Relaxed structures from a DFT study of C on O's site next to Mg on Hf's site in HfO2 (Pca21); at a 3-fold site of O

They can include metastable forms, forms that only their symmetry keeps from distorting, and reference structures, such as a clean host or a free molecule. Many lattices were held, and may come from another functional. Learned potentials proposed many of the starting structures, and made any amorphous part.

A supercell with the defect (1 C, 31 Hf, 1 Mg and 63 O atoms, charge +2), relaxed in r2SCAN:
96
Lattice="10.4922 0 0 0 5.0301 10.1176 5.2461 -10.0602 0" pbc="T T T"
Hf 8.061 -6.197 0.026
Hf 10.682 -3.873 0.037
Hf 5.43 -3.843 0.003
Hf 8.062 -1.205 0.034
O 4.027 -4.835 1.245
O 6.647 -0.161 1.231
O 4.015 0.251 1.207
O 6.649 -5.197 1.256
O 11.918 -5.237 1.29
O 9.292 -4.828 1.297
O 1.413 -0.191 1.256
O 9.277 0.203 1.274
O 5.983 -7.877 1.789
O 11.202 -7.875 1.796
O 13.852 -7.205 1.779
O 5.935 -2.848 1.847
O 3.387 -2.132 1.847
O 8.592 -7.169 1.858
O 11.265 -2.854 1.885
O 8.572 -2.165 1.851
Hf 5.123 -1.037 2.378
Hf 5.095 -6.209 2.513
Hf 7.692 -3.866 2.533
Hf 13.032 -3.869 2.457
Hf 10.339 -1.151 2.527
Hf 2.46 1.163 2.53
Hf 7.71 1.192 2.525
Hf 10.346 -6.18 2.566
O 3.935 0.102 3.741
O 6.531 -5.316 3.788
O 11.758 -5.012 3.834
O 3.906 -4.831 3.774
O 9.078 -4.825 3.829
O 6.462 -0.23 3.778
O 1.146 -0.113 3.753
O 9.056 0.184 3.803
O 12.395 -7.865 4.312
O 15.045 -7.186 4.332
O 7.035 -2.843 4.333
O 9.831 -7.178 4.371
O 9.859 -2.176 4.363
O 1.983 2.079 4.407
O 13.023 -2.684 4.507
Hf 8.048 -1.181 5.046
Mg 2.604 -0.607 5.04
Hf 8.058 -6.261 5.066
Hf 13.299 -6.213 5.058
Hf 5.517 -4.024 5.117
Hf 5.403 1.131 5.054
Hf 10.62 1.172 5.081
Hf 10.56 -3.893 5.161
C 3.578 -2.726 5.274
O 6.653 -5.25 6.346
O 11.87 -5.267 6.329
O 9.251 -4.869 6.34
O 6.649 -0.211 6.298
O 4.007 0.201 6.34
O 9.225 0.188 6.323
O 14.499 -4.885 6.356
O 11.804 -0.151 6.383
O 3.343 -2.27 6.492
O 8.599 -2.203 6.831
O 5.936 -2.858 6.862
O 11.219 -2.888 6.891
O 5.941 2.124 6.893
O 0.69 2.185 6.893
O 8.562 2.85 6.868
O 3.314 2.859 6.91
Hf 10.305 -6.258 7.605
Hf 15.559 -6.235 7.638
Hf 12.888 -3.98 7.642
Hf 7.688 -3.839 7.622
Hf 10.328 -1.15 7.573
Hf 5.127 -1.114 7.581
Hf 2.429 1.162 7.604
Hf 7.703 1.163 7.589
O 11.712 -5.233 8.846
O 9.084 -4.836 8.84
O 6.471 -0.198 8.843
O 3.851 0.179 8.849
O 6.452 -5.211 8.863
O 14.315 -4.869 8.88
O 11.718 -0.206 8.889
O 9.102 0.2 8.865
O 12.409 -2.854 9.347
O 4.49 -2.21 9.274
O 7.16 -2.843 9.406
O 9.777 -2.152 9.392
O 1.934 2.154 9.442
O 7.177 2.157 9.418
O 4.558 2.885 9.44
O 9.806 2.855 9.45
Hf 5.409 -3.848 10.116
Hf 10.657 -3.811 10.078
Hf 13.287 -1.176 10.102
Hf 2.782 3.87 10.112

A supercell with the defect (1 C, 31 Hf, 1 Mg and 63 O atoms, charge +2), relaxed in HSE06:
96
Lattice="10.4922 0 0 0 5.0301 10.1176 5.2461 -10.0602 0" pbc="T T T"
Hf 5.406 -8.873 0.005
Hf 8.061 -6.2 0.033
Hf 10.682 -3.869 0.045
Hf 5.43 -3.836 0.011
Hf 2.779 -1.164 0.001
Hf 8.061 -1.21 0.041
O 6.654 -0.152 1.236
O 4.027 0.244 1.205
O 6.66 -5.185 1.26
O 11.93 -5.227 1.292
O 4.035 -4.84 1.25
O 9.303 -4.838 1.3
O 1.423 -0.179 1.26
O 9.286 0.193 1.276
O 5.99 -7.866 1.78
O 11.211 -7.863 1.783
O 8.602 -7.178 1.846
O 13.861 -7.215 1.764
O 5.947 -2.833 1.83
O 8.582 -2.177 1.839
O 3.399 -2.14 1.834
O 11.278 -2.841 1.872
Hf 5.127 -1.03 2.376
Hf 5.093 -6.212 2.52
Hf 7.69 -3.862 2.541
Hf 13.037 -3.869 2.459
Hf 10.339 -1.155 2.534
Hf 2.459 1.168 2.534
Hf 7.711 1.198 2.532
Hf 10.346 -6.183 2.572
O 3.93 0.105 3.736
O 6.521 -5.31 3.793
O 11.745 -4.992 3.834
O 3.896 -4.843 3.777
O 9.065 -4.837 3.832
O 6.452 -0.217 3.78
O 1.134 -0.103 3.755
O 9.044 0.172 3.805
O 12.387 -7.85 4.297
O 15.034 -7.198 4.318
O 7.024 -2.836 4.322
O 9.821 -7.185 4.361
O 9.85 -2.189 4.351
O 1.973 2.086 4.396
O 2.571 -2.662 4.493
Mg 2.602 -0.601 5.042
Hf 8.055 -6.267 5.072
Hf 13.3 -6.216 5.066
Hf 5.521 -4.026 5.13
Hf 8.044 -1.186 5.053
Hf 5.4 1.136 5.06
Hf 10.616 1.175 5.088
Hf 10.547 -3.897 5.169
C 3.591 -2.732 5.276
O 11.876 -5.261 6.33
O 9.257 -4.884 6.345
O 6.656 -0.204 6.301
O 4.018 0.194 6.343
O 9.231 0.176 6.325
O 6.664 -5.24 6.352
O 14.51 -4.9 6.362
O 11.805 -0.139 6.39
O 3.349 -2.282 6.485
O 8.606 -2.216 6.818
O 11.223 -2.881 6.874
O 5.944 -2.849 6.856
O 5.948 2.133 6.88
O 0.696 2.198 6.88
O 3.322 2.846 6.898
O 8.569 2.835 6.854
Hf 10.302 -6.265 7.611
Hf 15.556 -6.24 7.647
Hf 12.881 -3.981 7.647
Hf 7.687 -3.835 7.633
Hf 10.328 -1.153 7.576
Hf 5.129 -1.115 7.589
Hf 2.426 1.165 7.611
Hf 7.702 1.164 7.593
O 11.695 -5.218 8.845
O 9.067 -4.849 8.843
O 6.458 -0.186 8.845
O 6.436 -5.2 8.868
O 14.298 -4.881 8.884
O 11.704 -0.196 8.894
O 3.837 0.167 8.85
O 9.089 0.188 8.867
O 12.398 -2.844 9.333
O 4.483 -2.218 9.266
O 7.151 -2.832 9.398
O 9.766 -2.163 9.377
O 1.922 2.165 9.429
O 7.165 2.169 9.403
O 9.794 2.843 9.44
O 4.546 2.872 9.427
Hf 10.655 -3.804 10.082
Hf 13.286 -1.18 10.104

A supercell with the defect (1 C, 31 Hf, 1 Mg and 63 O atoms, charge +2), relaxed in PBEsol:
96
Lattice="10.4922 0 0 0 5.0301 10.1176 5.2461 -10.0602 0" pbc="T T T"
Hf 8.062 -6.196 0.025
Hf 10.683 -3.873 0.037
Hf 5.431 -3.842 0
Hf 8.064 -1.204 0.031
O 4.027 -4.834 1.249
O 6.647 -0.16 1.233
O 4.013 0.254 1.209
O 6.647 -5.197 1.26
O 11.916 -5.24 1.295
O 9.29 -4.826 1.302
O 1.412 -0.192 1.26
O 9.275 0.206 1.277
O 5.985 -7.878 1.786
O 11.201 -7.877 1.794
O 13.853 -7.203 1.778
O 5.936 -2.848 1.843
O 8.572 -2.163 1.848
O 3.387 -2.129 1.845
O 8.593 -7.166 1.858
O 11.265 -2.854 1.88
Hf 5.124 -1.035 2.376
Hf 5.094 -6.208 2.511
Hf 7.69 -3.867 2.531
Hf 13.033 -3.87 2.456
Hf 10.338 -1.151 2.523
Hf 2.459 1.163 2.527
Hf 7.708 1.192 2.523
Hf 10.346 -6.179 2.565
O 3.941 0.107 3.742
O 6.535 -5.321 3.789
O 11.759 -5.012 3.839
O 3.908 -4.833 3.776
O 9.078 -4.824 3.834
O 6.465 -0.232 3.781
O 1.142 -0.112 3.754
O 9.057 0.187 3.807
O 12.395 -7.866 4.31
O 15.045 -7.183 4.33
O 7.034 -2.845 4.33
O 9.832 -7.176 4.371
O 9.858 -2.175 4.36
O 1.984 2.074 4.407
O 13.029 -2.699 4.501
Hf 8.052 -1.182 5.043
Mg 2.606 -0.61 5.042
Hf 8.059 -6.262 5.064
Hf 13.299 -6.211 5.053
Hf 5.521 -4.026 5.114
Hf 5.406 1.13 5.052
Hf 10.618 1.173 5.08
Hf 10.558 -3.895 5.162
C 3.584 -2.743 5.276
O 11.866 -5.27 6.333
O 9.247 -4.869 6.345
O 6.651 -0.211 6.302
O 4.01 0.203 6.349
O 9.224 0.189 6.328
O 6.651 -5.253 6.352
O 14.494 -4.88 6.36
O 11.8 -0.151 6.391
O 3.344 -2.269 6.49
O 8.601 -2.203 6.829
O 5.938 -2.857 6.858
O 11.218 -2.889 6.89
O 5.942 2.122 6.891
O 0.691 2.186 6.891
O 3.314 2.861 6.909
O 8.563 2.852 6.863
Hf 10.304 -6.258 7.603
Hf 15.557 -6.233 7.635
Hf 12.886 -3.982 7.64
Hf 7.686 -3.839 7.62
Hf 5.129 -1.114 7.582
Hf 10.325 -1.149 7.574
Hf 2.427 1.163 7.605
Hf 7.703 1.163 7.586
O 9.086 -4.834 8.844
O 6.474 -0.199 8.847
O 6.453 -5.212 8.867
O 11.714 -5.236 8.85
O 14.317 -4.866 8.885
O 11.718 -0.207 8.894
O 3.853 0.18 8.855
O 9.103 0.202 8.87
O 12.408 -2.854 9.344
O 4.49 -2.209 9.272
O 7.159 -2.843 9.403
O 9.776 -2.15 9.391
O 1.934 2.152 9.441
O 7.177 2.155 9.414
O 4.558 2.888 9.439
O 9.806 2.856 9.446
Hf 5.41 -3.849 10.114
Hf 10.658 -3.812 10.075
Hf 13.288 -1.175 10.101
Hf 2.783 3.871 10.111

A supercell with the defect (1 C, 31 Hf, 1 Mg and 63 O atoms, charge +2), relaxed in RPBE:
96
Lattice="10.4922 0 0 0 5.0301 10.1176 5.2461 -10.0602 0" pbc="T T T"
Hf 8.062 -6.195 0.019
Hf 10.682 -3.876 0.027
Hf 8.067 -1.2 0.022
O 4.016 -4.828 1.236
O 1.399 -0.207 1.249
O 6.636 -0.176 1.224
O 4.001 0.264 1.208
O 11.902 -5.254 1.287
O 6.634 -5.213 1.25
O 9.276 -4.814 1.292
O 9.263 0.219 1.267
O 5.972 -7.895 1.805
O 11.186 -7.893 1.816
O 13.837 -7.19 1.8
O 8.577 -7.153 1.881
O 5.908 -2.877 1.878
O 11.243 -2.874 1.902
O 3.364 -2.116 1.863
O 8.552 -2.144 1.869
Hf 13.027 -3.868 2.447
Hf 5.118 -1.049 2.378
Hf 5.096 -6.207 2.506
Hf 7.691 -3.868 2.523
Hf 10.339 -1.15 2.515
Hf 2.462 1.157 2.525
Hf 7.706 1.186 2.518
Hf 10.345 -6.178 2.56
O 1.158 -0.129 3.747
O 3.947 0.097 3.746
O 6.547 -5.328 3.781
O 11.774 -5.031 3.832
O 3.917 -4.815 3.765
O 9.092 -4.806 3.824
O 6.472 -0.25 3.776
O 9.07 0.201 3.798
O 12.41 -7.886 4.333
O 7.045 -2.848 4.343
O 9.85 -7.16 4.392
O 15.065 -7.165 4.354
O 9.875 -2.155 4.38
O 2.006 2.055 4.432
O 12.996 -2.7 4.509
Hf 13.298 -6.209 5.045
Hf 8.054 -1.178 5.037
Mg 2.608 -0.611 5.035
Hf 5.404 1.128 5.048
Hf 8.061 -6.256 5.058
Hf 5.511 -4.015 5.095
Hf 10.572 -3.887 5.147
Hf 10.623 1.168 5.072
C 3.573 -2.722 5.266
O 6.636 -5.263 6.336
O 11.858 -5.278 6.324
O 14.483 -4.864 6.346
O 9.24 -4.848 6.333
O 6.641 -0.222 6.293
O 3.995 0.215 6.338
O 9.215 0.206 6.319
O 11.797 -0.171 6.376
O 3.338 -2.247 6.489
O 8.587 -2.183 6.848
O 5.924 -2.869 6.867
O 11.214 -2.898 6.906
O 5.925 2.107 6.916
O 0.676 2.165 6.914
O 3.297 2.885 6.934
O 8.545 2.874 6.889
Hf 10.308 -6.25 7.596
Hf 15.56 -6.229 7.624
Hf 12.893 -3.98 7.633
Hf 7.688 -3.841 7.608
Hf 5.127 -1.113 7.571
Hf 10.327 -1.148 7.568
Hf 2.43 1.16 7.596
Hf 7.705 1.163 7.583
O 11.735 -5.253 8.842
O 9.105 -4.817 8.835
O 6.489 -0.217 8.839
O 3.868 0.193 8.844
O 6.472 -5.226 8.854
O 14.337 -4.851 8.873
O 11.735 -0.221 8.881
O 9.118 0.215 8.861
O 4.5 -2.198 9.283
O 7.174 -2.859 9.418
O 12.424 -2.87 9.362
O 9.795 -2.133 9.413
O 7.196 2.134 9.444
O 1.956 2.131 9.465
O 4.58 2.908 9.462
O 9.826 2.875 9.466
Hf 5.413 -3.852 10.106
Hf 10.659 -3.818 10.072
Hf 13.29 -1.174 10.097
Hf 5.429 1.183 10.11
Hf 2.785 3.871 10.102
